DFT results

crystal	space group	case	experimental value	functional	remark	result
ZrSiC2	P63mc	-	-	r2SCAN meta-GGA	-	softest optical mode frequency at q = 0 (negative if unstable) 49.44 cm-1
CGe$_{7}$Si$_{6}$Sn$_{2}$	P3m1, no. 156	-	-	GFN1-xTB (tight binding)	-	softest optical mode frequency at q = 0 (negative if unstable) -176.3 cm-1
CsGe$_{3}$P$_{3}$	Pmc2$_{1}$, no. 26	-	-	SevenNet-l3i5 (machine-learned potential)	doubtful: it relaxed to a cell whose proportions differ from the given one's by over 8%	softest optical mode frequency at q = 0 (negative if unstable) 25.30 cm-1
NbRu2Al	P4/mmm	+6.75% shear strain between [110] and [001]	-	DFT-LDA	-	softest optical mode frequency at q = 0 (negative if unstable) 160.7 cm-1
NaYOS	Pmm2	-	-	GGA-PBEsol	-	softest optical mode frequency at q = 0 (negative if unstable) 101.2 cm-1; ε$_{∞}$ (isotropic average) 3.806; static refractive index n(0) averaged over directions 1.951
Mg2GeZnS4	P4mm	-	-	PET-OMAD-S (machine-learned potential)	-	softest optical mode frequency at q = 0 (negative if unstable) 35.24 cm-1
GeS$_{4}$SbSc	I-4m2, no. 119	-	-	PET-OMat-S (machine-learned potential)	-	softest optical mode frequency at q = 0 (negative if unstable) -106.9 cm-1
HfSSe	-	2D form, biaxial in-plane strain ε = +2.25%	-	DFT-LDA	-	softest optical mode frequency at q = 0 (negative if unstable) 108.1 cm-1
Mg3As2	Pn-3m	on the lattice of Mg3P2	-	GGA-PBE	-	softest optical mode frequency at q = 0 (negative if unstable) -64.32 cm-1; linear birefringence (e-ray index minus o-ray index) 0.000
MgAg$_{2}$La intermetallic	Fm-3m, no. 225	-	-	GGA-PBE	-	softest optical mode frequency at q = 0 (negative if unstable) 59.75 cm-1
lanthanum zinc aluminum carbide (La$_{6}$ZnAlC$_{2}$)	P4/mmm, no. 123	-	-	SevenNet-l3i5 (machine-learned potential)	-	softest optical mode frequency at q = 0 (negative if unstable) -54.65 cm-1
indium tin telluride (InSnTe$_{2}$)	P4/mmm, no. 123	-	-	MACE-MPA-0 (machine-learned potential)	-	softest optical mode frequency at q = 0 (negative if unstable) 29.67 cm-1
hexagonal diamond Si	P6$_{3}$/mmc, no. 194	biaxially strained by +3% in the (0001) plane	-	DFT-LDA	-	softest optical mode frequency at q = 0 (negative if unstable) 93.40 cm-1
Heusler YAu2In	Fm-3m	-	-	PET-OMAD-S (machine-learned potential)	-	softest optical mode frequency at q = 0 (negative if unstable) 69.06 cm-1
Ruddlesden–Popper Ba$_{3}$O$_{7}$Sn$_{2}$	-	-	-	r2SCAN meta-GGA	-	softest optical mode frequency at q = 0 (negative if unstable) 73.47 cm-1
LiPSe2	P4/mmm	-	-	PET-OMat-S (machine-learned potential)	-	softest optical mode frequency at q = 0 (negative if unstable) -357.0 cm-1
Li2PbNAs	#123	+1% biaxial strain in the (001) plane, other dimensions held	-	MACE-MPA-0 (machine-learned potential)	-	softest optical mode frequency at q = 0 (negative if unstable) -60.86 cm-1
fluorite-type Ga$_{2}$Pt	Fm-3m, no. 225	biaxially strained by +0.8% in the (001) plane	-	SevenNet-0 (machine-learned potential)	-	softest optical mode frequency at q = 0 (negative if unstable) 132.5 cm-1
GeSSe	-	2D form, biaxial in-plane strain ε = +3%	-	MACE-MPA-0 (machine-learned potential)	-	softest optical mode frequency at q = 0 (negative if unstable) 118.5 cm-1
indium gallium selenide (In$_{2}$GaSe$_{3}$)	C2/m, no. 12	-	-	PET-OMat-S+D3(BJ) (machine-learned potential)	-	softest optical mode frequency at q = 0 (negative if unstable) 32.45 cm-1
lead fluoride (PbF$_{2}$)	Fm-3m, no. 225	-	electronic permittivity 2.9 (fluorite, approximate value), refractive index 1.767 (CaF2 type, at 589 nm)	GGA-PBEsol	-	softest optical mode frequency at q = 0 (negative if unstable) 113.6 cm-1; ε$_{∞}$ (isotropic average) 3.401; static refractive index n(0) averaged over directions 1.844; linear birefringence (e-ray index minus o-ray index) 0.000
L10 FeNi	P4/mmm	-1% biaxial strain in the (001) plane	-	AM05	-	softest optical mode frequency at q = 0 (negative if unstable) 216.3 cm-1
CCu$_{2}$N$_{2}$	I4/mmm, no. 139	biaxially strained by -0.75% in the (100) plane	-	MACE-MPA-0 (machine-learned potential)	-	softest optical mode frequency at q = 0 (negative if unstable) -150.3 cm-1
Ir$_{2}$Pd intermetallic	I4/mmm, no. 139	biaxially strained by +0.8% in the (001) plane	-	GGA-PBEsol	-	softest optical mode frequency at q = 0 (negative if unstable) 128.7 cm-1
WO3	Pm-3m	-1.6% uniaxial strain along [001]	-	DFT-LDA	doubtful	softest optical mode frequency at q = 0 (negative if unstable) -269.6 cm-1
BeCd$_{3}$SeTe$_{4}$Zn	C222, no. 21	-	-	PET-OMat-S (machine-learned potential)	-	softest optical mode frequency at q = 0 (negative if unstable) 33.73 cm-1
GeSiW	Fdd2, no. 43	-	-	MACE-MPA-0 (machine-learned potential)	-	softest optical mode frequency at q = 0 (negative if unstable) 100.5 cm-1
hafnium tungsten nitride (HfWN$_{2}$)	P-6m2, no. 187	-	-	SevenNet-0 (machine-learned potential)	-	softest optical mode frequency at q = 0 (negative if unstable) 56.19 cm-1
indium gallium arsenide (In$_{4}$Ga$_{3}$As$_{7}$)	R3m, no. 160	-	-	SevenNet-l3i5+D3(BJ) (machine-learned potential)	-	softest optical mode frequency at q = 0 (negative if unstable) 25.12 cm-1
NbWMo$_{2}$ intermetallic	Fm-3m, no. 225	-	-	GGA-PBE	-	softest optical mode frequency at q = 0 (negative if unstable) 181.9 cm-1
tin selenide (SnSe$_{2}$)	-	2D form	-	GGA-PBE	-	softest optical mode frequency at q = 0 (negative if unstable) 105.8 cm-1
BN$_{6}$Sc$_{4}$Y	P3m1, no. 156	-	-	PET-MAD-S 1.6 (machine-learned potential)	-	softest optical mode frequency at q = 0 (negative if unstable) -352.8 cm-1